First-principles data

DFT (PBEsol) predicts that the Ru-Co-Ni compound Ru₂CoNi₃ (space group #156) has a net magnetic moment μ of 0.50 μB per atom.

r²SCAN+rVV10 predicts that a 2D sheet of iron germanium telluride (space group #194) (thickness of 2 layers) has a mean density of states in a window of roughly ±0.2 eV centred on EF of 0.425 states/eV per atom, a spin polarisation near the Fermi level of 24.25 % and a maximum atom-resolved spin moment of 2.827 μB.

r²SCAN+D3(BJ) predicts that Sn at the As position in Cu₂AsO₄ (space group #141) (1 in every 4 substituted) has a mean density of states in a window of roughly ±0.4 eV centred on EF of 0.279 states/eV per atom, a spin polarisation near the Fermi level of -98.78 %, a net spin magnetization integrated over the cell of 5.002 μB and a maximum atom-resolved spin moment of 0.490 μB.

r²SCAN+rVV10 gives HfMoSn₃Se₁₀ (hafnium molybdenum tin selenide) (space group #8) an a of 23.23 Å, a b of 3.710 Å, a lattice parameter c of 8.990 Å, a density ρ of 6.285 g/cm³, a mean NN distance of 2.643 Å and a lattice parameter β (conventional cell) of 104.4 °.

HSE06 hybrid DFT gives BaPbHf₂O₆ (barium lead hafnium oxide) (space group #44) a calculated largest Eg near the Fermi energy of 4.846 eV and a calculated energy of the lowest unoccupied state relative to the highest occupied state of 4.846 eV.

DFT-LDA predicts that a neutral Pd vacancy defect in Sr-Pd-Zn-Ga compound SrPd₂ZnGa (space group #119) (25-atom supercell) has a mean density of states in a window of roughly ±0.4 eV centred on EF of 0.454 states/eV per atom.

r2SCAN meta-GGA gives Au substituting for Li in Li3SrTa4O12 (space group Im-3) (1 in 6) a ΔE_sub of 5.41 eV.

r2SCAN meta-GGA gives W substituting for Hf (site 1 of 2) in MgHf4Se8 (space group R-3m) (1 in 8) a ΔE_sub of 3.83 eV.

r2SCAN meta-GGA predicts that a neutral Se vacancy defect in a sheet of In₂S₂Se (35-atom supercell) has a thickness d from the bottommost to the topmost atom of 6.329 Å, an average outward relaxation of the first-neighbor shell around the defect of 0.180 Å and a largest host-atom relaxation distance of 0.182 Å.

MS-PBEl gives ZrTiNi4 (space group Cmmm) a calculated band-gap energy of 0.00 eV.

HSE06 hybrid DFT gives Sn₅S₆ (tin sulfide) (space group #12) a calculated direct gap Eg,dir of 1.071 eV.

r2SCAN meta-GGA gives Ge at the N position in manganese(II) carbodiimide (space group #166) (1 in every 16 substituted) a net spin magnetization integrated over the cell of 1 μB and a maximum atom-resolved spin moment of 4.375 μB.